Y₃SbS [Cmcm]
functional: r²SCAN+rVV10
mean Bader basin volume (Y): 19.5 Å³
mean Bader basin volume (Sb): 42.0 Å³
mean Bader basin volume (S): 27.3 Å³

SrHfNi10 [Pmmm]
functional: DFT-r2SCAN
mean Bader basin volume (Sr): 16.0 Å³
mean Bader basin volume (Hf): 13.5 Å³
mean Bader basin volume (Ni): 12.9 Å³